1. α-cristobalite SiO2(101) with 4.9 Q³ silanols/nm², O atom (in C6H19AlHfN3O2; bonded to Al and Hf) of the adsorbed product of the step Al-O-H* + Hf(NMe2)4 → Al-O-Hf(NMe2)3* + HNMe2 (earlier: AlMe3 monomer binds at O-H and loses Me as CH4, then H2O replaces the grafted group's Me with OH, releasing CH4 (twice)), coverage = 0.61/nm2: PBEsol ΔSCF on r2SCAN+rVV10 geometries (remark: its lab check passed, but had no case like this; the product may have lower forms) O 1s binding energy (referenced to the vacuum level of the adsorbate-free surface, calibrated to one measured line) 536.06 eV, O 1s BE shift from the substrate signal -1.88 eV
2. dissociation of gaseous W(CO)3(N2)⁻ into W(CO)2(N2)⁻ and CO: ωB97M-V//ωB97X-D3(BJ) (remark: not checked against measurements) D(0 K) 2.50 eV
3. a 3-layer stack of α-In2Se3 (fourfold side down) in AbBcA CbBaC AbBcA stacking, sites lettered from the bottom, anions in capitals: optB86b-vdW (remark: not checked against measurements; rough, as the gap is nearly or fully closed) Eb per interface 20.61 meV/Å², change in electrostatic potential from the bottom vacuum to the top vacuum -2359.4 mV, vertical 2D polarization (up is positive) -20.891 pC/m
4. perovskite-phase SrTiO3 with 1 scandium substituted for titanium and 1 hydrogen interstitial for every 4 formula units, lowest-energy config. found, stress = 0, SG P1, pseudocubic a ≤ b ≤ c: r2SCAN+rVV10 (remark: this method missed its lab check; the cell is polar, so this may be a frozen ferroelectric's response; omits the quantum motion that keeps real SrTiO3 non-polar) soft-mode frequency along the a axis 112 cm⁻¹, soft TO mode frequency for E ∥ b 68 cm⁻¹, soft-mode frequency along the c axis 190 cm⁻¹, soft-mode share of the a-axis lattice permittivity 0.12, ratio of the soft-mode dielectric strength to the ionic permittivity along b 0.92, ratio of the soft-mode dielectric strength to the ionic permittivity along c 0.23
5. m-ZrO2(-111) hydroxylated with 4.5 bridging OH nm⁻², MoCl5 adsorbed on a full inhibitor layer of acetic acid (bound by AcOH + OH* → C2H3O2* + H2O; 4.5 per nm²), less one molecule per cell,, A = 1.33 nm² per cell: transition-state theory on optB88-vdW//r2SCAN+rVV10 (remark: not checked against measurements; with estimated vibrations) activation energy for molecular desorption from the Arrhenius equation at 400 °C 1.00 eV, lg(k_des/s⁻¹), molecular desorption, T = 250 °C 8.1, lg(k_des/s⁻¹), molecular desorption, T = 400 °C 10.3, lg(k_des/s⁻¹), molecular desorption, T = 550 °C 11.6
6. zinc blende cadmium sulfide, cadmium-site chromium (Cr(Cd)): r2SCAN with HSE06 band edges (remark: such peaks were too low in GaN; this method missed its lab check on levels) luminescence peak if a centre of charge 0 captures a hole radiatively 0.81 eV
7. tetragonal rutile tin dioxide, complex formed by tin-site gallium and tin-site antimony (Ga(Sn)–Sb(Sn)), charge 0, atom: Sb with 6 O at 1.98 to 2.03 Å, part of the defect: PBEsol ΔSCF on r2SCAN geometries (remark: such values missed their lab check, which had only other elements) Sb 3d binding energy minus that of antimony substituting for tin in charge state +1 -0.44 eV
8. Al2Ti (space group Cmmm), Al vacancy, the 2b Al site, with the a axis shorter than b: PBEsol + defect scattering theory (remark: not checked against measurements) direction-averaged residual resistivity per atomic percent in the dilute limit 20.7 μΩ cm per at.%